First-principles data

With PBEsol on rescaled RPBE geometries, we obtain for the H interstitial (H_i) in Ni (nickel) (Fm-3m, cubic) (ferromagnetic state, in equilibrium with H2 at 1 bar, provided no compound precipitates) (remark: beyond the dilute limit, so only a formal value) a log₁₀ solubility of H (H/host atomic ratio) at 100 °C of -1.5. With PBEsol on rescaled r²SCAN geometries, we obtain for the H interstitial (H_i) in Ti2CN (I41/amd, tetragonal) (at 1 bar H2, assuming no compound formation) (remark: not checked against measurements) a log₁₀ solubility of H (H/host atomic ratio) at 100 °C of -24.0, a log₁₀ solubility of H (H/host atomic ratio) at 400 °C of -14.8 and a log₁₀ solubility of H (H/host atomic ratio) at 800 °C of -10.6. With r²SCAN+rVV10 on rescaled r²SCAN geometries, we obtain for the H interstitial (H_i) in Ti2AlC (P63/mmc, hexagonal) (at 1 bar H2, assuming no compound formation) (remark: not checked against measurements) a log₁₀ solubility of H (H/host atomic ratio) at 800 °C of -2.2. With RPBE on rescaled r²SCAN geometries, we obtain for the H interstitial (H_i) in TaC (tantalum monocarbide) (Fm-3m, cubic) (at 1 bar H2, assuming no compound formation) (remark: not checked against measurements) a log₁₀ solubility of H (H/host atomic ratio) at 100 °C of -35.0, a log₁₀ solubility of H (H/host atomic ratio) at 400 °C of -20.8 and a log₁₀ solubility of H (H/host atomic ratio) at 800 °C of -14.2.